Simulation summary

Within HISS, Ga on Si's site near the interface of SiO2 on the polar faces of Al0.25Ga0.75N (5.8 Å into the amorphous SiO2 from interface 2, the N face, (000-1), of Al0.25Ga0.75N against SiO2, at a site bonded to 4 O) (remark: one site in one model; includes a wider rearrangement of the stack; involves a charge at which the stack's own anions bond to each other; not converged with the cell's size; the same calculation in HSE06 missed its lab check) is found to have a transition level above valence band of Al0.25Ga0.75N (+2/+1) of 0.96 eV.